{"compound": "hexagonal Fe3Mn", "space_group": "P63/mmc", "method": "DFT (r2SCAN)", "mean Bader charge (Mn) [e]": 0.43, "mean Bader charge (Fe) [e]": -0.14}
{"compound": "KYb(NH2)4", "space_group": "C2/c", "method": "DFT (r2SCAN)", "electrons per atom (filled shells, N 2p)": 4.4, "band centre from the valence band top (filled shells, N 2p) [eV]": -2.97, "electrons per atom (filled shells, H 1s)": 0.4, "band centre from the valence band top (filled shells, H 1s) [eV]": -5.77}